Simulation summary

CuAgHgGeS4 [I-4]; PBEsol+D3(BJ); energy relative to the composition-weighted average of Cu₂HgGeS₄ and Ag₂HgGeS₄ in their I4̄2m forms: -1.000 meV/atom